Computed values

the gas-phase dissociation GaMeBr2⁺ → GaMeBr + Br⁺ by ωB97M-V//ωB97X-D3(BJ) (remark: not checked against measurements) => E_diss at 0 K 5.60 eV
low-cristobalite SiO2(101) (single-silanol coverage: 4.9 nm⁻²), band of the torsion of OH bonded to Hf (one mode per cell) at the reacting site before the step Hf-O-H* + ZrCl4 → Hf-O-ZrCl3* + HCl (earlier: HfCl4 binds at O-H and loses Cl as HCl, then H2O replaces the grafted group's Cl with OH, releasing HCl (three times)), 1.6 nm² per periodic cell by rev-vdW-DF2 (remark: not checked against measurements; less sure, as it couples to atoms that were held) => I_IR per cell (E ⊥ surface) 17 km/mol
β-Ga2O3 (C2/m) with 5.56% Br occupancy of the O sublattice (N_Br = 3.2×10²¹ cm⁻³), periodic array of neutral dopants, site beside 3 Ga (1 of them tetrahedral), at the undoped r2SCAN lattice, no spin-orbit coupling by TASK on r2SCAN geometries (remark: the same calculation in HSE06 missed its lab check; forms that distort the whole host were lower; the mass is rough, as the band is strongly mixed) => optical effective mass of electrons m*_opt 0.681 m₀, unscreened Drude plasma energy 2.53 eV
adsorbate-free Al(111), N atom (in C6H18HfN3; bonded to 2 C and Hf, and to Al of the surface) of the adsorbed product of the step Hf(NMe2)4 → Hf(NMe2)3* + NMe2*, adsorbate coverage of 0.91 per nm² by RPBE ΔSCF on r2SCAN+rVV10 geometries (remark: not checked against measurements; the product may have lower forms) => BE(N 1s) + Φ(adsorbate-free surface) − BE(N 1s, N bonded to 2 C and Hf in Hf(NMe2)4 gas) 0.09 eV
cubic Nb (No. 229), free-standing wire, 1.97 nm across and running along [111],, 48 atoms per period by RPBE on rescaled r2SCAN geometries (remark: not checked against measurements) => excess energy with respect to bulk at 0 K 0.471 eV/atom, excess energy per unit nominal surface area at 0 K 2.01 J/m^2
Ta(HBr)(NH) adsorbed on the nitrogen-terminated (10-11) face of epsilon-phase TaN by RPBE//rev-vdW-DF2 (remark: the same calculation in rev-vdW-DF2 missed its lab check) => formation energy ΔE_f with respect to solid tantalum and gaseous HBr, NH3 and H2 -0.37 eV
cubic (zinc blende) Al0.75Sc0.25N with 12.5 cation% substitutional Ca and compensating N vacancies (4.17% of N sites), zero pressure, one Al30Sc12Ca6N46 SQS by HSE06 on r2SCAN+rVV10 geometries (remark: this method missed its lab check) => calculated E_g (counting any defect levels) 2.6 eV
amorphous In-Ga-Zn-O (In:Ga:Zn = 1:3:2), O atom (bonded to 2 Ga and 1 Zn at 1.84 to 2.03 Å), quenched structure 7, no defects by HSE06 on r2SCAN geometries (remark: such values missed their lab check; a learned potential made the glass) => NQCC C_Q for ¹⁷O 5.46 MHz
a stack of WSe2, MoSe2 and WSe2 (bottom to top) in AbA CaC AcA stacking, sites lettered from the bottom, anions in capitals, strained to a common lattice by r2SCAN+rVV10 (remark: not checked against measurements) => vertical distance between the adjacent surface atomic planes of layers 1 and 2, counted from the bottom 3.271 angstrom, vertical distance between the adjacent surface atomic planes of layers 2 and 3, counted from the bottom 3.261 angstrom
gaseous SiCl3Br⁻, doublet, anion of: bromotrichlorosilane by ωB97X-D3(BJ) => highest Hirshfeld-partitioned spin population at a single Cl center 0.18, Hirshfeld N_α − N_β for the Br atom 0.25
bare Ir(111) substrate, ordered monolayer of the phosphonic acid C12H27O3P (R-PO(OH)2 → RPO3H* + ½ H2, R = dodecyl), Γ = 4.49 molecules nm⁻², 2/cell by rev-vdW-DF2 (remark: not checked against measurements; a thicker slab probably binds a little more strongly) => energy change per molecule on reaction of the gas with the uncoated surface (negative if energy is released) -2.16 eV, reaction energy per unit area relative to the uncoated surface and gas-phase molecules (negative = favorable) -9.7 eV/nm²
W in place of one Al atom 2.3 Å below the Al-terminated θ-CuAl2(001) surface by rev-vdW-DF2 (remark: this method missed its lab check on pure metals) => substitution energy E_sub (W on the Al site, elemental solid reference states) 1.48 eV, segregation energy E_seg with respect to the same type of site at a depth of 4.7 Å (negative if this site is favoured) 0.24 eV
third transition state in the aqueous cleavage of the Si-O bond of SiF3-OSi(NH2)3 (a cluster model of silicon oxynitride) by OH⁻, 3 further explicit waters, etchant at 1 mol/L, associative path; at this point: Si-O forms by B3LYP-D4/C-PCM => Si-O bond distance (bond to the leaving group) 1.692 angstrom, absolute value of the imaginary frequency 69 cm^-1, r(Si–O, forming) 2.837 angstrom, angle between the forming bond and the leaving-group bond 84 degrees
hydroxylated m-HfO2(-111) with 2.3 terminal and 2.3 bridging OH groups per nm², band of the bend of OH bonded to two Hf (the lower in wavenumber of 2 such; 2 modes per cell) at the reacting site before the step O-H* + MoO2Cl2 → O-MoO2Cl* + HCl, 1.3 nm² per periodic cell by r2SCAN+rVV10 (remark: such values missed their lab check in r2SCAN+rVV10) => mean harmonic wavenumber weighted by IR intensity 936 cm^-1, harmonic vibrational frequency upon H-to-D isotopic substitution 679 cm^-1
N at the Rh(111)/β-Si3N4(0001) coincidence interface, 1.56 nm² of interface per solute atom, surface cell ratio 25:3, relative rotation 30°, residual Si3N4 strain 2% / 2% by PBEsol (remark: the same calculation in r2SCAN missed its lab check; an idealized interface, with no sites tried inside the Si3N4; includes a transfer of charge that parted faces wouldn't have) => change in Griffith work of interfacial separation per solute atom (Rice-Wang, negative if embrittling), solute on the Si3N4 fracture surface 0.73 eV
gas-phase dissociative ionization e⁻ + As(OEt) → As⁺ + OEt + 2 e⁻ by CCSD(T)//ωB97X-D3(BJ) (remark: not checked against measurements; an atom's spin-orbit lowering may be too small; a structure keeps a stray imaginary mode) => thermochemical threshold at 0 K 12.45 eV
P42/nmc tetragonal Hf0.5Zr0.5O2 containing 18.8% germanium on the metal sites, zero pressure, one Hf13Zr13Ge6O64 SQS by r²SCAN (remark: the same calculation in r2SCAN+rVV10 missed its lab check; the tetragonal cell is distorted, and is tetragonal only on average) => mean static k value at fixed strain 27.7, smallest principal component of the clamped static dielectric tensor 17.1, median principal value of the static relative permittivity tensor, constant strain 28.5, greatest principal value of the static relative permittivity tensor at zero strain change 37.3
gas-phase reaction GeH3(nPr) → GeH2 + C3H8 by CCSD(T)//PBE0-D3(BJ) (remark: not checked against measurements) => heat of reaction at 298 K (ΔH, negative if exothermic) 133.5 kJ mol⁻¹
diamond cubic Si (Fd-3m), B on Si's site next to interstitial C, charge +1, C3v symmetry, local vibrational mode: the highest of 2, mainly a stretch of C-B by r²SCAN (remark: the structure may be metastable in r2SCAN) => harmonic wavenumber ν̃ 1411 cm^-1, harmonic mode frequency ω (64-site supercell, Brillouin zone sampled at one point) 1419 cm^-1, harmonic LVM frequency (defect carbon as ¹³C instead of ¹²C) 1390 cm^-1, harmonic local-mode frequency with boron-10 substituted for the defect's boron-11 atom 1452 cm^-1
the aqueous cleavage of the Si-O bond of Si(CH3)2(OH)-OH (a cluster model of a low-k organosilicate) by HF with H3O⁺, 3 further explicit waters, etchant at 1 mol/L, its parts already together, direct path with no adduct by r2SCAN-D4/SMD//B3LYP-D4 (remark: this method missed its lab check) => overall free-energy barrier ΔG‡ (25 °C, largest climb from the reactants or any earlier minimum) 56.4 kJ mol⁻¹, log10 k (Eyring, per bond, k in s⁻¹, 25 °C, 1 M preassociated etchant) 2.9
Mo (Im-3m), step along [0-11] (that of faces tilted towards (100)) on the (211) surface, unreconstructed, one layer high, from the vicinal (833) surface with terraces 9.9 Å wide by r2SCAN+rVV10 on rescaled PBEsol geometries (remark: this method missed its lab check; depends on the convention for the terraces' area, here their perpendicular projection) => step formation energy E_step per unit cell along the step 501 meV, step formation energy β per unit length 112.5 meV/Å
adsorbate-free CoSi2(111) cut to expose an intact Si-Co-Si sandwich layer, C atom (in C6H16NSi; bonded to H, N and 2 C; one of 2 alike) of reacted SiH3(NiPr2) (split into C6H16NSi (on Co and Si) and H (on Co and Si)), adsorbate coverage of 0.91 per nm² by RPBE ΔSCF on r2SCAN+rVV10 geometries (remark: its lab check passed, but had no case like this; other products may be lower) => C 1s binding energy (referenced to the Fermi level, calibrated to one measured line) 285.42 eV
O vacancy in the near-interface region of amorphous Al2O3 on (001)-oriented bixbyite In2O3, 2.4 Å into the bixbyite In2O3 from interface 1, total charge 0, reaction: the O vacancy + H2 → 2 H on its cations by RPBE + transition-state theory with a kT/h prefactor (remark: one path at one site in one model; the products have a lower arrangement; not checked against measurements) => log10 k_r (s⁻¹, ZPE-corrected, T = 125 °C) -1.1, log10 k_r (s⁻¹, ZPE-corrected, T = 400 °C) 4.9
exposed (101) plane of Hf0.5Zr0.5O2 in the polar orthorhombic Pca21 structure, polar axis c, with water at a chemical potential of -1.0 eV from a free molecule's energy at 0 K, lowest termination found, mean of both sides, with H⁺ taken off on the polarization's positive face and H⁺ added on its negative one by r2SCAN+rVV10 (remark: not checked against measurements) => water coverage 8.2 H2O per nm²